* Cd3Hg2S4Te in Imm2, -3% biaxial strain in the (100) plane: DFT-r2SCAN calculated smallest direct gap 0.255 eV